Simulation summary

| Crystal | System | Functional | Remark | Result |
|---|---|---|---|---|
| HfSiO$_4$ (amorphous) | reaction Hf-O + HCl → Hf-Cl + H-O of one molecule with one Hf-O bond, at one 1.99 Å bond picked for a low transition state, with the attacked Hf bonded to 5 O, and the leaving O to 1 Si and 1 Hf at an angle of 109° to the bond, in the product | r²SCAN+rVV10 | a learned potential made the glass; other bonds change too; the attacked bond doesn't fully break | attacked-Hf Bader charge 2.59 e; net Bader charge on the departing O -1.48 e; net atomic charge of the molecule's Cl from Bader analysis -0.69 e; Bader charge on the transferred H atom 0.70 e |
| Hf$_2$Si$_2$O$_5$N$_2$ (amorphous) | reaction Hf-N + HF → Hf-F + H-N of one molecule with one Hf-N bond, at one 2.21 Å bond picked for a low transition state, with the attacked Hf bonded to 3 O and 4 N, and the leaving N to 2 Si and 2 Hf at angles of 94°, 94° and 142° to the bond, before the molecule comes | r²SCAN+rVV10 | a learned potential made the glass | attacked-Hf Bader charge 2.52 e; net Bader charge on the departing N -2.16 e |
| HfO$_2$ (amorphous) | reaction Hf-O + HCl → Hf-Cl + H-O of one molecule with one Hf-O bond, at one 2.21 Å bond picked for a low transition state, with the attacked Hf bonded to 7 O, and the leaving O to 3 Hf at angles of 93° and 122° to the bond, before the molecule comes | r²SCAN+rVV10 | a learned potential made the glass | attacked-Hf Bader charge 2.66 e; net Bader charge on the departing O -1.29 e |